DFT results

Formula  Symmetry  Functional  Computed bandgap [eV]
orthorhombic Sr2La2O5  Cmce  HSE06 hybrid DFT  4.95
CuSc3O6  Imma  r2SCAN meta-GGA  0.81
cubic CsMn4NCl6  F-43m  r2SCAN+U+rVV10  2.98
MoB2O6  Cm  r2SCAN meta-GGA  2.97